First-principles data

## aqueous cleavage of the Ge-O bond in Ge(GeH3)2(OH)-OGeH3 (cluster model of germanium's native oxide) by H3PO4, with 3 extra explicit water molecules and 1 M etchant, via an associative route
r2SCAN-D4/SMD//B3LYP-D4 results
remark: this method missed its lab check
Gibbs free energy barrier at 25 °C (largest rise from the reactants or any preceding minimum): 40.1 kJ mol⁻¹
common logarithm of the transition-state theory (TST) rate per bond per second in 1 molar etchant at 25 °C: 5.8

## sinoite (Si2N2O), Co incorporated on the Si sublattice, charge +1, spin 3, about C1 symmetry, nucleus: Si with 1 O at 1.63 Å and 3 N at 1.71 Å, 3.18 Å from the atom with the most spin
HSE06 results
remark: the isotropic part lacks core polarization
eigenvalue of A(²⁹Si) closest to zero: -0.98 MHz
middle principal silicon-29 HFC value by magnitude: -1.15 MHz
largest-magnitude principal component of A(²⁹Si): -3.35 MHz